First-principles data

| compound | symmetry | theory | colour CIELAB (L*) | colour CIELAB (a*) | colour CIELAB (b*) | colour CIELAB (C*) |
|---|---|---|---|---|---|---|
| Sc3MnGa2 | Cmmm | r2SCAN | 76 | 0.00 | 2 | 2 |
| Hf3As | C2/c | r2SCAN | 76 | 1 | 3 | 3 |
| Pd6Te | R-3m | r2SCAN | 81 | 2 | 4 | 4 |
| Cd2OS | P3m1 | r2SCAN | 48 | 0.00 | 0.00 | 0.00 |
| Th5GeSb4 | I4/m | r2SCAN+rVV10 | 66 | -3 | -7 | 7 |
| Cu2AsS3 | Cmc21 | r2SCAN | 55 | -8 | -9 | 12 |
| IrInSb | F-43m | r2SCAN | 74 | 2 | 5 | 6 |
| Zn2Mg10Sr | Fmmm | r2SCAN | 92 | 0.00 | 0.00 | 0.00 |